Simulation summary

r2SCAN predicts that O at an interstitial site (O_i) in zinc-blende aluminum antimonide (charge-neutral) has a dNN(O–Al) of 1.69 Å, a dNN(O–Sb) of 1.94 Å, a 2nd shortest O-Sb interatomic distance around O of 3.26 Å and a distance from O to each of its 2nd to 3rd closest Al neighbors of 3.40 Å.